{"formula": "CuAg3Hg2Sn2S4Se4", "sg": "P1", "xc": "PET-OMAD-S (machine-learned potential)", "bulk modulus K [GPa]": 56}
{"formula": "Cs2SrPb2Se4", "sg": "C2/m", "case": "neutral Se-on-Pb antisite, 27-atom cell, from the pure elements", "xc": "r2SCAN", "E_form [eV]": 1.53}
{"formula": "Mg15Mn", "sg": "P-6m2", "case": "neutral Mg vacancy (site 2 of 5), 48-atom cell, Mg-rich", "xc": "SevenNet-l3i5 (machine-learned potential)", "E_form [eV]": 0.61}
{"formula": "ZrPd3", "sg": "Pm-3m", "case": "neutral Pd monovacancy, 32-atom simulation cell", "xc": "PBEsol", "remark": "doubtful: the average over energy may be far from the value at the Fermi level itself, and can even change the other way", "electronic DOS in a window of about ±0.4 eV centered on the Fermi energy [states/eV per atom]": 0.517}
{"formula": "H6InGaN2F6", "sg": "Cm", "xc": "PBEsol", "ΔE_f [eV atom⁻¹]": -1.59}
{"formula": "FeAu2Ag6", "sg": "P-1", "xc": "r2SCAN", "net spin moment [μB per atom]": 0.36}
{"formula": "RbScO2", "sg": "I-42d", "xc": "DD-PBE0", "computed largest energy gap near the Fermi level [eV]": 6.462, "computed energy gap between occupied and unoccupied states [eV]": 6.462}
{"formula": "BeZnTe2", "sg": "Pna21", "case": "(010) surface, 16.5 Å film", "xc": "rSCAN", "remark": "doubtful: it includes the strain energy of another functional's geometry", "surface energy [J/m²]": 0.32}
{"formula": "AuAgCuIn", "sg": "P3m1", "xc": "r²SCAN+SOC", "electronic DOS in a window of about ±0.2 eV centered on the Fermi energy [states/eV per atom]": 0.296}
{"formula": "Cs2KRbTe4Se2", "sg": "Cm", "xc": "HSE06", "mixing energy relative to Cs2KRbTe6 and Cs2KRbSe6 in the Cm structure [meV/atom]": 44.61}
{"formula": "Ti3Nb2MoSi2", "sg": "C2", "xc": "r2SCAN", "ΔE_f [eV atom⁻¹]": -0.46}
{"formula": "Cu2CoSnSe4", "sg": "I-42m", "case": "Hg dopant on a Cu site, substitution level 1/8", "xc": "SCAN+rVV10", "remark": "doubtful: it includes the strain energy of another functional's geometry", "ΔE_sub [eV]": 0.69}
{"formula": "ThNAt", "sg": "P4/nmm", "case": "neutral interstitial H, 24-atom cell, chemical potentials of the pure elements", "xc": "LDA", "remark": "doubtful: it includes the strain energy of another functional's geometry", "E_form [eV]": 1.66}
{"formula": "In3GaAl2As6", "sg": "Cm", "case": "neutral As monovacancy (next to 2 Ga and 2 In), 36-atom cell, chemical potentials of the pure elements", "xc": "r2SCAN", "E_form [eV]": 3.13}
{"formula": "WMoAl2N4", "sg": "P3m1", "case": "(11-20) face, film 4.5 angstroms in thickness", "xc": "HISS", "remark": "doubtful: it includes the strain energy of another functional's geometry", "surface energy [J/m²]": 1.70}
{"formula": "Zr6C5O", "sg": "C2/m", "case": "B substituting for C (site 1 of 3), 1 in 20", "xc": "r²SCAN+SOC", "electronic DOS in a window of about ±0.4 eV centered on the Fermi energy [states/eV per atom]": 0.201}